{"compound": "a-SiO2 with a surface OH coverage of 4.1 per nm²", "system": "reaction O-H* + Hf(NMe2)4 → O-Hf(NMe2)3* + HNMe2 (Hf(NMe2)4 = tetrakis(dimethylamido)hafnium) at a full inhibitor layer of tris(dimethylamino)(methyl)silane (bound by SiMe(NMe2)3 + H* → SiC5H15N2* + C2H7N; 1.4 per nm²), cell footprint 1.45 nm²", "method": "HSE06-D3(BJ)//r²SCAN+rVV10", "remark": "not checked against measurements; one patch of a glass that a learned potential made; the slab has a lower form", "ΔE_TS (vs. separated reactants) [eV]": -0.43, "E_TS − E_IS, with the adsorbed state as initial state (IS) [eV]": 0.56, "ΔE, separated reactants → adsorbed products [eV]": -1.14, "ΔE_r for non-interacting reactants going to non-interacting products [eV]": -0.95}